Calculated properties

We ran r²SCAN on Ag$_{3}$AsO$_{4}$ (C2/c) and found that its mean Bader charge (Ag) is 0.64 e, its mean Bader charge (As) is 2.76 e and its mean Bader charge (O) is -1.17 e.
We ran r²SCAN on Ba$_{2}$SrIn$_{2}$O$_{6}$ (I4/mmm) and found that its field gradient Vzz (Ba) is -8.51 ×10²¹ V/m², its field gradient's asymmetry (Ba) is 0.00, its quadrupole coupling size (Ba) is 48.6 MHz, its highest NQR line (Ba) is 24.3 MHz, its field gradient Vzz (Sr) is -3.28 ×10²¹ V/m² and its field gradient's asymmetry (Sr) is 0.00.
When Y2Au2Sn (P4/mbm) is calculated with r²SCAN, the unscreened plasma energy of free electrons is 4.34 eV, the least unscreened plasma energy over polarisations is 3.05 eV, the lowest plasmon is 13.31 eV, the plasmonic quality −ε1/ε2 at 633 nm is 0.05, the sunlight absorbed by an opaque piece is 37 % and the daylight through a 10 nm film is 23 %.
When GeSiTe$_{3}$ (P$\bar{3}$1m) is calculated with r²SCAN+rVV10, the states at the Fermi level per eV per atom of its element (Ge 4s) is 0.37, the states at the Fermi level per eV per atom of its element (Ge 4p) is 0.065, the states at the Fermi level per eV per atom of its element (Si 3p) is 0.060, the states at the Fermi level per eV per atom of its element (Te 5s) is 0.008 and the states at the Fermi level per eV per atom of its element (Te 5p) is 0.57.